DFT results

DFT-PBEsol predicts that a (100)-oriented TaHf2Ca3N6 surface in C2/m (13.9 Å film) has a D(E) averaged from about 0.2 eV below to about 0.2 eV above E_F of 0.132 states/eV per atom.
vdW-DF2 predicts that the (110) surface of Ba2SrZn in P4mm (8.5 Å film) has a D(E) averaged from about 0.2 eV below to about 0.2 eV above E_F of 1.358 states/eV per atom.
DFT-PBEsol gives a nanosheet of Pb2CaBr6 an EA of 3.84 eV.
DFT-r2SCAN predicts that a neutral V_{As} center (site 1 of 4) in ordered AlP0.5As0.5 in R3m (48-atom cell) has a M_tot per cell of 1 μB and a largest local spin magnetic moment μ_spin of 0.086 μB.
DFT-HSE06 gives a H_{O} center in Ba3SiO in Imma (1 in 6) a ΔE_sub of 4.99 eV.
DFT-r2SCAN gives a neutral V_{Nb} center in NbZrTe4 in C2/m (36-atom cell) a D(E) averaged from about 0.4 eV below to about 0.4 eV above E_F of 0.480 states/eV per atom.
DFT-PBEsol gives a (110)-oriented Ba2As surface in Fm-3m (10.9 Å film) a vacuum work function of 2.37 eV.
DFT-r2SCAN predicts that a Rh_{Mo} center in wolframite-type MoNiO4 (1 in 8) (remark: not the ground state) has a cell length a of 4.540 Å, a b lattice parameter of 5.626 Å, a cell length c of 4.874 Å, an average of the 6 shortest interatomic distances from the doping site of 1.954 Å and a change in average atomic volume of -1.075 %.
DFT-PBEsol gives the (101) surface of MnFeAl4 in P4/mmm (8.5 Å film) (remark: doubtful) a D(E) averaged from about 0.2 eV below to about 0.2 eV above E_F of 0.669 states/eV per atom, a spin polarization near E_F of -4.33 % and a largest local spin magnetic moment μ_spin of 2.703 μB.
HSE03 predicts that a (010)-oriented ordered Pt3Ge1.5Si0.5 surface in Amm2 (3.5 Å film) (remark: doubtful: it includes the strain energy of another functional's geometry) has a surface energy σ of 0.83 J m-2.
DD-RSH-CAM gives a neutral V_{Mg} center in ordered Cs0.5Rb0.5MgSb in P4mm (24-atom cell) (remark: doubtful) a M_tot per cell of 2 μB.
DFT-r2SCAN gives ZrMgLi2Se4 in P2/m an incompressibility of 48 GPa.
DFT-r2SCAN gives an Ag_{Mo} center in beta-MoB2 in R-3m (1 in 8) a D(E) averaged from about 0.4 eV below to about 0.4 eV above E_F of 0.305 states/eV per atom.
DFT-HSE06 gives a (110)-oriented Au4PdCa5 surface in P4/mmm (5.0 Å film) (remark: doubtful) a vacuum work function of 2.61 eV.
PET-OMat-S (machine-learned potential) gives the (311) surface of PtIn2 in Fm-3m (9.6 Å film) a surface energy σ of 0.90 J m-2.
DFT-r2SCAN predicts that the (001) surface of ZrIr in Cmcm (4.3 Å film) has a vacuum work function of 3.89 eV.
DFT-HSE06 predicts that a neutral V_{O} center (next to 1 Pb and 1 Ti) in PbTi2Ba3O9 in P-3m1 (30-atom cell) has an average outward displacement of the defect's nearest neighbors of -0.032 Å and a maximum host-atom displacement of 0.410 Å.
r²SCAN+SOC gives a neutral V_{Te} center (3-fold site) in ZrLaTe3 in C2/m (30-atom cell) a D(E) averaged from about 0.4 eV below to about 0.4 eV above E_F of 0.593 states/eV per atom.
MS0 gives a (100)-oriented NbLaPO surface in P4/nmm (8.0 Å film) a D(E) averaged from about 0.2 eV below to about 0.2 eV above E_F of 0.526 states/eV per atom.
DFT-r2SCAN gives a (001)-oriented orthorhombic PtSi surface (11.8 Å film) a vacuum work function of 4.84 eV. Measurements on PtSi (Pnma) find a work function of 4.97 eV.
HISS predicts that Hf7NbRh2Zn2 in P4mm (middle pair) (remark: doubtful: it includes the strain energy of another functional's geometry) has an energy change ΔE on forming the pair from isolated defects of 0.049 eV.
DFT-r2SCAN gives SnSi3C in R3m a cell volume per atom of 18.5 Å³/atom.
HISS predicts that NiPd2 in Immm has a calculated VBM–CBM gap of 0.00 eV.
OFR2 gives Cr3Nb2C2 in C2/m a D(E) averaged from about 0.4 eV below to about 0.4 eV above E_F of 0.632 states/eV per atom.
r²SCAN+D3(BJ)-ATM gives a neutral V_{Ta} center (site 2 of 7) in W3Ta13 in Amm2 (32-atom cell, Ta-rich) (remark: doubtful: it includes the strain energy of another functional's geometry) a ΔE_f of 3.44 eV.
r²SCAN+D3(BJ)-ATM predicts that AgH2SO5 in P-1 has a calculated occupied-unoccupied gap of 0.000 eV.
DFT-PBEsol gives a (100)-oriented Ni2NdSb2 surface in P4/nmm (4.4 Å film) a surface energy σ of 0.84 J m-2.
DFT-r2SCAN gives a Zn_{Pd} center in Ni4PdV in F-43m (1 in 4) a ΔE_sub of 0.03 eV.
HLE17 predicts that a Pb_{Mo} center (site 1 of 2) in beta-MoMgO4 (1 in 4) has a M_tot per cell of 2 μB, a largest local spin magnetic moment μ_spin of 0.796 μB and a median energy of optical excitations of 6.641 eV.
DFT (LDA) predicts that the (100) surface of Zr3SiN in Cmcm (6.9 Å film) (remark: doubtful: it includes the strain energy of another functional's geometry) has a surface energy σ of 2.57 J m-2.
DFT-PBEsol predicts that a (11-20)-oriented NaSe surface in P63/mmc (9.3 Å film) has a surface energy σ of 0.36 J m-2.
DFT-r2SCAN predicts that a Ga_{Zn} center (site 4 of 5) in ordered ZnS0.625Se0.375 in Pmm2 (1 in 16) has a cell length a of 3.912 Å, a b lattice parameter of 15.61 Å, a cell length c of 5.507 Å, an average of the 4 shortest interatomic distances from the doping site of 2.466 Å and a change in average atomic volume of 1.507 %.